Computed values

Formula  Space group  System  Method  Remark  Result
MoZr2TiSi8  No. 38  sheared by +2.4% between the [100] and [001] axes  MACE-MPA-0 (machine-learned potential)  -  total energy per atom referenced to zero strain 2.658 meV per atom; shearing stress 2.300 GPa
SnPtS4  No. 10  under biaxial strain of -1.5% in the (001) plane  PBE+D3(BJ)  -  total energy per atom referenced to zero strain 3.277 meV per atom; average in-plane stress (σxx + σyy)/2 (tensile > 0) -1.701 GPa
SnSi11  No. 8  under biaxial strain of +3% in the (001) plane  GFN1-xTB (tight binding)  -  total energy per atom referenced to zero strain 15.60 meV per atom; average in-plane stress (σxx + σyy)/2 (tensile > 0) 3.539 GPa
Te  No. 221  under biaxial strain of -2% in the (001) plane  PET-MAD-S 1.6 (machine-learned potential)  -  total energy per atom referenced to zero strain 8.888 meV per atom; average in-plane stress (σxx + σyy)/2 (tensile > 0) -2.319 GPa
Ga7P5As2  R3m  +1.5% biaxial strain in the (10-10) plane  PBE  -  total energy per atom referenced to zero strain 4.423 meV per atom; average in-plane stress (σxx + σyy)/2 (tensile > 0) 2.260 GPa
InGaSSe  -  freestanding sheet, uniaxially strained in-plane by +4.8%, normal to a shortest lattice vector, remaining dimensions unchanged  MACE-MPA-0 (machine-learned potential)  -  total energy per atom referenced to zero strain 13.10 meV per atom; 2D uniaxial stress σ (positive in tension) 2.554 N/m
MoWS4  No. 187  under biaxial strain of +2% in the (0001) plane  PBE+D3(BJ)  -  total energy per atom referenced to zero strain 11.82 meV per atom; average in-plane stress (σxx + σyy)/2 (tensile > 0) 5.461 GPa
ZnSiO3  No. 155  ε_[0001] = -3%, uniaxial  MACE-MPA-0 (machine-learned potential)  -  total energy per atom referenced to zero strain 9.578 meV per atom; uniaxial stress (tension positive) -11.07 GPa
InGaAl2N4  No. 111  ε_[100] = +2%, uniaxial  PBE  -  total energy per atom referenced to zero strain 2.308 meV per atom; uniaxial stress (tension positive) 3.188 GPa
MoS2  -  freestanding sheet, in-plane εxx = εyy = +2%  MACE-MPA-0+D3(BJ) (machine-learned potential)  -  total energy per atom referenced to zero strain 14.24 meV per atom; average in-plane stress (tensile positive) 3.696 N/m
Ti3CN2  P-3m1  +1.6% biaxial strain in the (0001) plane, other dimensions held  MACE-MPA-0 (machine-learned potential)  -  total energy per atom referenced to zero strain 9.950 meV per atom; average in-plane stress (σxx + σyy)/2 (tensile > 0) 9.848 GPa
Ni3Ga2Sb2  No. 12  +3% strain along [100], no Poisson relaxation  PET-OMat-S (machine-learned potential)  -  total energy per atom referenced to zero strain 6.865 meV per atom; uniaxial stress (tension positive) 4.350 GPa
W2AlN  No. 194  under biaxial strain of -1% in the (11-20) plane  PET-OMat-S (machine-learned potential)  -  total energy per atom referenced to zero strain 3.234 meV per atom; average in-plane stress (σxx + σyy)/2 (tensile > 0) -4.090 GPa
CdCl2  No. 166  ε_[1-100] = -1.5%, uniaxial  PBE+D3(BJ)  -  total energy per atom referenced to zero strain 0.875 meV per atom; uniaxial stress (tension positive) -0.649 GPa
alpha-alane (AlH3)  -  ε_[0001] = -1%, uniaxial  PBE  -  total energy per atom referenced to zero strain 0.317 meV per atom; uniaxial stress (tension positive) -1.031 GPa
Ge3Si7  No. 160  under biaxial strain of +2% in the (0001) plane  PBEsol  -  total energy per atom referenced to zero strain 10.24 meV per atom; average in-plane stress (σxx + σyy)/2 (tensile > 0) 3.804 GPa
Hf2ZrNbO8  P-4m2  -1.5% uniaxial strain along [110]  MACE-MPA-0 (machine-learned potential)  -  total energy per atom referenced to zero strain 3.421 meV per atom; uniaxial stress (tension positive) -6.467 GPa
Ba4PbSn5O15  No. 123  under biaxial strain of +1% in the (001) plane  PBE  -  total energy per atom referenced to zero strain 2.233 meV per atom; average in-plane stress (σxx + σyy)/2 (tensile > 0) 2.648 GPa
BaSrNBr  No. 160  ε_[0001] = -1.2%, uniaxial  PBEsol  -  total energy per atom referenced to zero strain 0.841 meV per atom; uniaxial stress (tension positive) -0.838 GPa
Co4GeSi3  No. 146  ε_[11-20] = +1%, uniaxial  GFN1-xTB (tight binding)  -  total energy per atom referenced to zero strain 0.705 meV per atom; uniaxial stress (tension positive) 1.906 GPa
ZrTiSi4  Amm2  +1% uniaxial strain along [010]  PBEsol  doubtful: it includes the strain energy of another functional's geometry  total energy per atom referenced to zero strain 2.542 meV per atom
R8 Si  -  under biaxial strain of -0.5% in the (0001) plane  SevenNet-0 (machine-learned potential)  -  total energy per atom referenced to zero strain 0.145 meV per atom; average in-plane stress (σxx + σyy)/2 (tensile > 0) -0.265 GPa
SiO2  P3121  +2.4% biaxial strain in the (0001) plane  r2SCAN  -  total energy per atom referenced to zero strain 3.939 meV per atom; average in-plane stress (σxx + σyy)/2 (tensile > 0) 1.943 GPa
Mn6PtNiN2  No. 123  under biaxial strain of -1.2% in the (001) plane  LDA  doubtful  total energy per atom referenced to zero strain 6.960 meV per atom
HfZrNb2O8  No. 25  under biaxial strain of -0.5% in the (001) plane  PET-MAD-S 1.6 (machine-learned potential)  -  total energy per atom referenced to zero strain 0.971 meV per atom; average in-plane stress (σxx + σyy)/2 (tensile > 0) -2.896 GPa
TiFeCoPt  P4mm  +3% uniaxial strain along [110]  PET-OMat-S (machine-learned potential)  -  total energy per atom referenced to zero strain 7.689 meV per atom; uniaxial stress (tension positive) 6.139 GPa
InAlP2  No. 160  ε_[11-20] = -1.2%, uniaxial  GFN1-xTB (tight binding)  -  total energy per atom referenced to zero strain 0.803 meV per atom; uniaxial stress (tension positive) -0.950 GPa
YSc2InN4  I4/mmm  -4.5% uniaxial strain along [110], other dimensions held  PET-MAD-S 1.6 (machine-learned potential)  -  total energy per atom referenced to zero strain 29.73 meV per atom; uniaxial stress (tension positive) -17.62 GPa
Bi8Te9  R-3m  +2.25% uniaxial strain along [11-20]  PET-MAD-S 1.6+D3(BJ) (machine-learned potential)  -  total energy per atom referenced to zero strain 1.781 meV per atom; uniaxial stress (tension positive) 0.702 GPa
HfZr3O8  No. 111  under biaxial strain of +2% in the (001) plane, other dimensions fixed  PET-OMat-S (machine-learned potential)  -  total energy per atom referenced to zero strain 15.42 meV per atom; average in-plane stress (σxx + σyy)/2 (tensile > 0) 10.24 GPa
galena (PbS)  No. 225  under biaxial strain of -0.5% in the (001) plane  LDA  -  total energy per atom referenced to zero strain 0.664 meV per atom; average in-plane stress (σxx + σyy)/2 (tensile > 0) -0.895 GPa
rhombohedral LaGaO3  -  ε_[0001] = -0.75%, uniaxial  r2SCAN+D4  -  total energy per atom referenced to zero strain 0.602 meV per atom; uniaxial stress (tension positive) -2.201 GPa